DFT results

orthorhombic Mg$_{3}$Zn$_{2}$O$_{5}$ (Immm), under 6 GPa pressure; SCAN+rVV10; volume 9.1 Å³ per atom
CuAgCdSiS2Te2 (C2); HSE06; energy of formation -0.40 eV per atom
tetragonal RbCl$_{2}$F (P4/mmm); vdW-DF-C09; volume 25.8 Å³ per atom
In4AuSb5 (Imm2), on the lattice of In4GaSb5; r²SCAN+SOC; density of states within about 0.2 eV of the Fermi level 0.455 states/eV per atom
rhombohedral LiLuSiCO$_{6}$ (R3); WC (remark: doubtful); mean electron mass 1.20 electron masses
monoclinic LiTl$_{4}$Br$_{3}$I$_{2}$ (C2/m); PBEsol; bulk modulus 14 GPa
tetragonal B$_{2}$NP (P$\bar{4}$m2), under 4 GPa pressure; LDA; calculated band gap 1.10 eV
monoclinic Sn$_{2}$PbS$_{2}$I$_{2}$ (C2/m); HISS; hole mass (harmonic mean over directions) 0.407 m_e; energy of mixing from Pb3S2I2 and Sn3S2I2 in the C2/m structure -11.83 meV/atom
rhombohedral Zn$_{2}$TiGeO$_{6}$ (R3); SevenNet-l3i5 (machine-learned potential); transverse speed of sound in a polycrystal 3.725 km/s; elastic Debye temperature 570.7 K
monoclinic ZnPbSn$_{2}$S$_{2}$Se$_{2}$ (P2/m); HSE06; energy of formation -0.39 eV per atom
monoclinic Mg$_{2}$HfZrN$_{4}$ (P2/m), +1.2% (010) biaxial strain; PET-OMat-S (machine-learned potential); volume 11.7 Å³ per atom
rhombohedral In$_{5}$NP$_{2}$As$_{2}$ (R3m), under 3 GPa pressure; HSE06; volume 23.6 Å³ per atom
terbium ruthenium boride (TbRu2B2) (I4/mmm, #139), -1.5% [110] uniaxial strain; r²SCAN (remark: without LO-TO splitting); top optical phonon 581 cm⁻¹
ε-InSe (P$\bar{6}$m2); rev-vdW-DF2; volume 29.9 Å³ per atom
tetragonal Cs$_{4}$RbCuO$_{2}$S (P4/mmm); r²SCAN; energy of formation -1.16 eV per atom
hexagonal LaCuTe (P$\bar{6}$m2), fixed LaPdTe cell; HSE12; lowest optical phonon at the zone centre (negative if imaginary) -53.96 cm⁻¹